Calculated properties

Formula  System  Theory  Remark  s-channel spin population in the atom's projector augmented-wave sphere [electrons]  n_p↑ − n_p↓ within the atomic PAW sphere [electrons]
low-density non-crystalline InGaZnO4 (mass density 4.75 g/cm³)  O atom (neighbours Zn at 1.89 Å (which has 3 O), In at 2.10 Å (4 O), In at 2.13 Å (5 O); 2.67 Å from the defect) at an O vacancy holding two H (charge +1; as H2; the missing O was bonded to 2 In, 1 Ga and 1 Zn; nearest metals Zn at 2.2 Å, Ga at 2.3 Å, In at 2.6 Å, In at 2.6 Å and Ga at 3.2 Å)  r2SCAN meta-GGA  a learned potential made the glass; this form is never the stable one in HSE06  0.007  0.057